DFT-PBEsol gives B7NP6 (I-4m2) (remark: without LO-TO splitting) a top optical phonon of 860 cm-1.
PET-MAD-S 1.6 (machine-learned potential) predicts that Cs2F6RbSb (R3) has a shear modulus (Hill average) of 6.41 GPa, a Young's modulus (Hill average) of 17.79 GPa, an elastic constant C11 of 40.34 GPa, an elastic constant C12 of 26.98 GPa, an elastic constant C13 of 16.80 GPa and an elastic constant C33 of 36.95 GPa.
DFT (r2SCAN) predicts that CaZn3In (I4mm) (on the lattice of BaZn3In) has a density of states within about 0.2 eV of the Fermi level of 0.439 states/eV per atom.
OFR2 predicts that W2Pt3 (I4/mmm) has a volume of 15.2 Å³/atom.
MS2 gives NbMoSeTe3 (P3m1) (remark: doubtful: a missing or small moment may come from starting with too little spin, or none) a net moment of 0.00 μB/atom.
DFT-PBEsol predicts that Ti5Cu (Cmmm) (remark: without LO-TO splitting) has a top optical phonon of 257 cm-1.
PET-OMAD-S (machine-learned potential) gives BaN2Sn (I-42d) an elastic constant C44 of 36.99 GPa, a Poisson's ratio (Hill average) of 0.342, a longitudinal speed of sound in a polycrystal of 4.350 km/s, a transverse speed of sound in a polycrystal of 2.131 km/s and an elastic Debye temperature of 270.4 K.
DFT (r2SCAN) predicts that Ag5Sr (F-43m) (at p = 0.5 GPa) (remark: doubtful) has a density of states within about 0.2 eV of the Fermi level of 0.466 states/eV per atom.
DFT (r2SCAN) predicts that AuC4CsN4Rb2 (Cc) (remark: doubtful) has a hole mass (harmonic mean over directions) of 7.955 m_e.
r2SCAN+D3(BJ) gives potassium niobate (R-3) a theoretical smallest direct gap of 4.516 eV.
DFT-PBEsol predicts that In3AlP2Sb2 (Cmm2) (remark: doubtful: the gap is so narrow that the bands may be crossed or inverted) has a theoretical band gap of 0.10 eV.
PET-OMAD-S (machine-learned potential) gives Cu3SbS4 (P-43m) an energy of formation of -0.26 eV/atom. In the lab, Cu3SbS4 (I-42m) shows a formation enthalpy of -200 kJ/mol (298 K, EMF).